Calculated properties

Y11Ga20AlO48 (C2) by r²SCANh → E_form -2.8 eV/atom
FeTi3TaO10 (Imma) by HSE06 hybrid DFT → E_form -2.9 eV/atom
AuAl (Pnma) by r2SCAN meta-GGA → E_form -0.4 eV/atom; vs observed: AuAl (β): formation enthalpy -77.4 kJ/mol, or -0.401 eV/atom
Sc2Hf5NbN8 (P-3m1) by r2SCAN meta-GGA → E_form -1.9 eV/atom
CuCr2O6(OH)2 (P21/c) by r²SCAN+U+rVV10 → E_form -1.3 eV/atom
sulvanite-type Cu3NbTe4 by r²SCAN+rVV10 → E_form -0.3 eV/atom
Rb3Ba10Cu2Nb15O50 (Pm) by r2SCAN meta-GGA → E_form -3.0 eV/atom
NiZn15Si16P32 (P2) by r2SCAN meta-GGA → E_form -0.4 eV/atom